First-principles data

## SiGe (space group C2/m), (001) surface, 13.4 Å film, hydrogen-capped
PBEsol results
calculated bandgap energy: 0.87 eV
expt.: Si0.5Ge0.5 (alloy, amorphous): optical gap = 1.45 eV (film, hydrogenated a-Si,Ge:H, about 50 at.% Ge, glow discharge, Tauc plot)

## Cd$_{2}$SeTe(100) surface (space group Pmn2$_{1}$), slab thickness = 8.9 Å
PBE0@PBE results
calculated bandgap energy: 2.94 eV

## CSi$_{7}$ (space group Amm2), neutral C-site vacancy, 32-site supercell
LDA results
density of states within about 0.4 eV of the Fermi energy: 0.209 states/eV per atom

## PtAsF (space group P3m1)
rev-vdW-DF2 results
calculated direct gap E$_{g}$,dir: 1.507 eV

## lanthanum yttrium oxide (LaYO$_{3}$) (space group P3m1), (11$\bar{2}$0)-oriented surface, slab thickness = 7.6 Å
PBE0@PBE results
calculated direct gap E$_{g}$,dir: 5.285 eV

## Tl$_{6}$NbAsSe$_{8}$ (space group P$\bar{4}$3m)
PET-OMat-S (machine-learned potential) results
highest phonon frequency at q = 0 for the cell used in the calculation: 305.4 cm^-1
ΔE$_{mix}$ vs. I$\bar{4}$3m Tl$_{3}$AsSe$_{4}$ and I$\bar{4}$3m Tl$_{3}$NbSe$_{4}$: 2.476 meV atom⁻¹

## LiCrSSe(11$\bar{2}$0) surface (space group R3m), slab thickness = 3.6 Å
PBE results
largest atomic spin magnetic moment: 2.731 μB

## Cd$_{2}$SSe (space group P4/mmm), neutral S-on-Se antisite, 32-site supercell
PBEsol results
remark: doubtful
density of states within about 0.4 eV of the Fermi energy: 0.113 states/eV per atom

## scheelite-type zirconium orthosilicate, neutral O-site vacancy, 24-atom cell, chemical potentials of the pure elements
r²SCAN results
formation energy E$_{f}$: 6.22 eV

## cubic strontium stannate
PBE results
remark: doubtful
orientationally averaged electronic relative permittivity ε$_{r}$,∞: 4.403

## monoclinic Ge3SSeTe (010) surface (space group Cm), film 10.0 angstroms in thickness
PBEsol results
ionization potential: 5.02 eV

## ZnPS3 (space group C2/m), sheet, 2 layers
HSE06@PBE results
calculated direct gap E$_{g}$,dir: 3.576 eV

## ZrSnSi2SO7 (space group Cm)
PBE results
CBM effective mass: 0.54 m0

## PdNiGe(100) surface (space group Pmn2$_{1}$), slab thickness = 7.8 Å
PBE results
workfunction: 4.77 eV

## alpha-sodium trioxovanadate(V) (space group C2/c), (001)-oriented surface, slab thickness = 8.3 Å
PET-MAD-S 1.6 (machine-learned potential) results
surface energy per unit area: 0.52 J m-2

## calcium diantimonide (CaSb$_{2}$) (space group Cmcm), (100)-oriented surface, slab thickness = 9.1 Å
PBEsol results
workfunction: 3.66 eV

## Cs$_{4}$BiNbBr$_{3}$Cl$_{9}$ (space group Cm)
MACE-MPA-0 (machine-learned potential) results
remark: doubtful: it relaxed to a cell whose proportions differ from the given one's by over 8%
average volume per atom: 40.7 A^3/atom

## TaNbO5 (space group Pm), neutral Ta vacancy, 28-atom cell
LAK results
calculated widest gap in the density of states around E$_{F}$: 0.862 eV
calculated HOMO-LUMO gap: 0.000 eV

## fct CoPt(110) surface, slab thickness = 9.5 Å
WC results
remark: doubtful: it includes the strain energy of another functional's geometry
surface energy per unit area: 2.54 J m-2

## Mg$_{4}$HfTiO$_{8}$ (space group C2/m), neutral H interstitial, 28-site supercell
PBE results
remark: doubtful
net spin magnetisation per cell: 1.001 μB
largest atomic spin magnetic moment: 0.445 μB

## HfZr$_{2}$N$_{3}$ (space group C2/m)
PBEsol results
density of states within about 0.4 eV of the Fermi energy: 0.320 states/eV per atom

## SnCd$_{2}$Se$_{2}$Te(11$\bar{2}$0) surface (space group P$\bar{3}$m1), slab thickness = 6.3 Å
PBEsol results
mean nearest-neighbor separation: 2.822 angstrom
film thickness t from the outermost nuclear positions: 4.300 angstrom
minimum atomic pair distance r$_{min}$: 2.743 angstrom

## TaWMo2 (space group Fm-3m), (110) surface, 6.7 Å film
r2SCAN+rVV10 results
workfunction: 4.80 eV

## CdSb$_{2}$(100) surface (space group Pna2$_{1}$), slab thickness = 22.7 Å
PBE+D3(BJ) results
calculated bandgap energy: 0.77 eV